{"compound": "Au3VSe4", "space_group": "P-43m", "system": "+1.5% biaxial strain in the (110) plane", "method": "r2SCAN", "lowest zone-center optical phonon frequency (negative if imaginary) [cm-1]": 24.97}
{"compound": "beta-WB", "space_group": "#63", "method": "r2SCAN", "lowest zone-center optical phonon frequency (negative if imaginary) [cm-1]": 156.1}
{"compound": "Ti2Si3C5", "space_group": "#156", "system": "using the W2Si3C5 cell parameters", "method": "r2SCAN", "lowest zone-center optical phonon frequency (negative if imaginary) [cm-1]": 52.57}
{"compound": "BaLaAgS3", "space_group": "Cmcm", "method": "HSE06", "lowest zone-center optical phonon frequency (negative if imaginary) [cm-1]": 46.02}
{"compound": "Ca-Ag compound CaAg", "space_group": "#63", "method": "MACE-MPA-0 (machine-learned potential)", "lowest zone-center optical phonon frequency (negative if imaginary) [cm-1]": 69.06}
{"compound": "ScIn3GaN5", "space_group": "R3m", "method": "r2SCAN", "lowest zone-center optical phonon frequency (negative if imaginary) [cm-1]": 54.85}
{"compound": "ordered ZnSnS1.5Se0.5", "space_group": "#8", "method": "PBEsol", "lowest zone-center optical phonon frequency (negative if imaginary) [cm-1]": 32.17, "orientationally averaged electronic relative permittivity εr,∞": 8.936, "long-wavelength index of refraction (isotropic average)": 2.989}
{"compound": "potassium zinc zirconium sulfide K2ZnZrS4", "space_group": "#10", "method": "r2SCAN", "lowest zone-center optical phonon frequency (negative if imaginary) [cm-1]": -37.67}
{"compound": "magnesium gallium carbide Mg3GaC", "space_group": "#221", "method": "HSE06", "lowest zone-center optical phonon frequency (negative if imaginary) [cm-1]": 136.3}
{"compound": "ordered Cd0.25Zn0.75S", "space_group": "#160", "method": "PBEsol", "lowest zone-center optical phonon frequency (negative if imaginary) [cm-1]": 41.45, "lattice thermal conductivity at 300 K, averaged over x, y and z [W/m·K]": 11.04, "lattice thermal conductivity κ⊥ (normal to c) at 300 K [W/m·K]": 12.56, "directionally averaged lattice thermal conductivity at 300 K without isotope scattering [W/m·K]": 11.74}
{"compound": "Sc2S2Te", "space_group": "#71", "system": "under biaxial strain of +4.5% in the (100) plane, other dimensions fixed", "method": "r2SCAN", "lowest zone-center optical phonon frequency (negative if imaginary) [cm-1]": 56.70, "orientationally averaged electronic relative permittivity εr,∞": 8.165, "long-wavelength index of refraction (isotropic average)": 2.857}
{"compound": "Zr-Rh-Ga compound Zr4RhGa", "space_group": "#97", "method": "PET-OMat-S (machine-learned potential)", "lowest zone-center optical phonon frequency (negative if imaginary) [cm-1]": 66.88}
{"compound": "ordered CdS0.25Se0.25Te0.5", "space_group": "#160", "method": "LDA", "lowest zone-center optical phonon frequency (negative if imaginary) [cm-1]": 23.02}
{"compound": "Pb2CdS3", "space_group": "Cmcm", "method": "PBEsol", "lowest zone-center optical phonon frequency (negative if imaginary) [cm-1]": -50.14}
{"compound": "LiAlO2", "space_group": "I-42d", "system": "on the lattice of LiGaO2", "method": "PBEsol", "lowest zone-center optical phonon frequency (negative if imaginary) [cm-1]": 274.1, "orientationally averaged electronic relative permittivity εr,∞": 2.859, "long-wavelength index of refraction (isotropic average)": 1.691, "birefringence (ne − no)": 0.023, "experiment": "unstrained LiAlO2 (phase not stated): refractive index 1.624 (at 589 nm, in the basal plane)"}
{"compound": "tin carbide SnC", "space_group": "#136", "system": "uniaxial strain ε = +1% along [001]", "method": "r2SCAN", "lowest zone-center optical phonon frequency (negative if imaginary) [cm-1]": 49.67}
{"compound": "Cd3Zn2Se2Te3", "space_group": "Imm2", "system": "-2% biaxial strain in the (010) plane", "method": "Stillinger-Weber (force field)", "lowest zone-center optical phonon frequency (negative if imaginary) [cm-1]": 40.10}
{"compound": "GaPOS3", "space_group": "#1", "method": "r2SCAN", "lowest zone-center optical phonon frequency (negative if imaginary) [cm-1]": 94.66, "orientationally averaged electronic relative permittivity εr,∞": 4.416, "long-wavelength index of refraction (isotropic average)": 2.101}
{"compound": "Mo-W-Ru-Ni compound Mo2WRu3Ni6", "space_group": "#12", "system": "under biaxial strain of -3.6% in the (001) plane, other dimensions fixed", "method": "PET-OMat-S (machine-learned potential)", "lowest zone-center optical phonon frequency (negative if imaginary) [cm-1]": 93.25}
{"compound": "Mg-Pd-Au compound MgPd3Au2", "space_group": "#164", "system": "using the MgPd3Cu2 cell parameters", "method": "r2SCAN", "lowest zone-center optical phonon frequency (negative if imaginary) [cm-1]": 101.8}
{"compound": "sodium indium bismuth chloride Na2InBiCl6", "space_group": "#146", "method": "SevenNet-l3i5 (machine-learned potential)", "lowest zone-center optical phonon frequency (negative if imaginary) [cm-1]": 37.89}
{"compound": "D022 Pt3V", "system": "uniaxial strain ε = -0.75% along [110]", "method": "HSE06", "lowest zone-center optical phonon frequency (negative if imaginary) [cm-1]": 89.10}
{"compound": "ZnCu2SiS4", "space_group": "#31", "system": "biaxial ε∥ = -1.5%, (001) plane", "method": "PBEsol", "lowest zone-center optical phonon frequency (negative if imaginary) [cm-1]": 62.51, "orientationally averaged electronic relative permittivity εr,∞": 7.743, "long-wavelength index of refraction (isotropic average)": 2.783}
{"compound": "La-Ir-Rh compound LaIrRh", "space_group": "#74", "method": "PET-OMat-S (machine-learned potential)", "lowest zone-center optical phonon frequency (negative if imaginary) [cm-1]": 45.36}